Calculated properties

Formula & Symmetry & Method & min. optical phonon freq. at Γ (imag. as negative) [cm⁻¹] \\
\hline
orthorhombic La$_3$Cu$_2$Sn$_2$ & Immm, no. 71 & MACE-MPA-0 (machine-learned potential) & 28.41 \\
Hf2Nb2Zn & I4/mmm & PET-OMAD-S (machine-learned potential) & 70.73 \\